First-principles data

Q: What does LDA give for RbYO2 [R-3m] (+1.12% shear strain between [11-20] and [1-100]) (remark: doubtful)?
A: The hole mass (harmonic mean over directions) is 0.983 m_e.

Task: estimate the r2SCAN result for Pb₃MgS₄ [P4/mmm] (+3% biaxial strain in the (001) plane).
Answer: hole mass (harmonic mean over directions) 0.165 m_e, energy relative to the unstrained cell 18.23 meV/atom and mean in-plane stress, positive in tension 3.660 GPa